Computed values

Compound & Case & Theory & Remark & Result \\
\hline
P at the coincidence interface of Rh(111) with bcc Ta(110) & A = 0.75 nm² per solute, coincidence lattice of 6:5 surface meshes, azimuthal rotation 19.5°, Ta strained by -0.4% and -2.4% & DFT (r2SCAN) & not checked against measurements; an idealized interface, with no sites tried inside the Ta & segregation energy at the preferred site with respect to the substitutional position in bulk Rh (negative = exothermic) -0.87 eV \\
the reaction CH3CH2OH* → CH3CHOH* + H* on Mo(110) precovered with 4.5 N(CH3)2 per nm² & 1.12 nm² cell & r2SCAN+rVV10//rev-vdW-DF2 & not checked against measurements; the layer rearranges into a higher form than its reference, and a lower one may exist & reaction energy with each species adsorbed separately -0.43 eV \\